First-principles data

Formula & Space group & Case & expt. & Method & Remark & Result \\
\hline
chalcopyrite CuBSe2 & - & Fe_B defect, 1 in 10 & - & LDA & doubtful: the moment doesn't fit the electron count, so bands are partly filled on this k-mesh & total spin moment ms of the cell 4.474 Bohr magnetons; largest atomic spin magnetic moment 3.215 Bohr magnetons \\
Ba3SiO5 & P-43m & - & - & HSE & - & ΔHf -3.0 eV/atom \\
ordered Nb5Mo0.5W0.5 & C2/m & - & - & PET-MAD-S 1.6 (machine-learned potential) & - & ΔHf 0.0 eV/atom \\
LiMnSb & P4/nmm & S_Sb defect, 1 in 8 & - & GGA-PBEsol & doubtful & total spin moment ms of the cell 0.001 Bohr magnetons; largest atomic spin magnetic moment 3.720 Bohr magnetons \\
W4NiIr5Co6 & Pmm2 & middle pair & - & r²SCAN & - & average DOS within approximately ±0.4 eV of the Fermi level 0.533 states/eV per atom; spin polarization near EF 6.99 %; total spin moment ms of the cell 12.4 Bohr magnetons; largest atomic spin magnetic moment 1.518 Bohr magnetons; defect pairing energy (negative when pairing is favourable) -0.099 eV \\
PdNi5 & P-3m1 & (10-10) surface plane, 8.8 Å film & - & MVS & - & total magnetic moment per atom 0.7 μ_B/atom \\
Na2MgZrSe4 & P2/m & - & - & r²SCAN & - & G_VRH 28.91 GPa; E_Hill 71.67 GPa; Poisson's ratio (Voigt–Reuss–Hill average) 0.240; aggregate compressional wave velocity VP 4.432 km/s; transverse acoustic velocity vT in polycrystalline form 2.594 km/s; ΘD (elastic) 300.8 K \\
La2Pd4GaAl3 & C222 & Hf_La defect, 1 in 6 & - & GGA-PBEsol & - & ΔE_sub 1.6 eV \\
BaCa3Ir & R-3m & - & - & r²SCAN & - & a-axis length 8.041 angstrom; unit cell dimension c 9.833 angstrom \\
V3PO7 & R3m & - & - & SevenNet-l3i5 (machine-learned potential) & - & volume 12 Å3/atom \\
BaAgI3 & C2/m & Vac_Ba⁰ defect, 30-atom cell, from the pure elements & - & r²SCAN & doubtful: it includes the strain energy of another functional's geometry & formation energy 7.1 eV \\
CdAs2 & P4_12_12 & - & - & GGA-PBEsol & - & volume 27 Å3/atom \\
HfZrZn4 & F-43m & Ga substituting for Zn, 1 in 16 & - & rev-vdW-DF2 & doubtful: it includes the strain energy of another functional's geometry & ΔE_sub -0.5 eV \\
AgCl & R3m & (11-20) surface plane, 10.4 Å film & AgCl (Fm-3m): electron affinity 3 eV & WC & - & conduction band minimum below the vacuum level 4.8 eV \\
Cu3Nb2O8 & P-1 & (001) surface, 17.3 Å film & - & HSE & not the ground state & valence band maximum below the vacuum level 8.6 eV \\
Ag4Ga4TeSSe6 & P1 & - & - & LDA & doubtful: it includes the strain energy of another functional's geometry & energy of mixing ΔE_mix (reference states: Ag2Ga2SSe3 and Ag2Ga2TeSe3, both in space group P1) -10.94 meV per atom \\